{"formula": "diamond cubic Si", "sg": "Fd-3m", "case": "Zr_i center, charge 0, spin 1, about C3v symmetry, nucleus: Si with 4 Si at 2.34 to 2.47 Å and 1 Zr at 2.78 Å, 2.78 Å from the atom with the most spin, mean of 3 alike", "xc": "HSE06", "remark": "the ground state is unsure; not fully relaxed", "net spin on the atom (in its Voronoi cell) [electrons]": 0.123, "net s spin on the atom (in its PAW sphere) [electrons]": 0.001, "net p spin on the atom (in its PAW sphere) [electrons]": 0.036, "net d spin on the atom (in its PAW sphere) [electrons]": 0.002}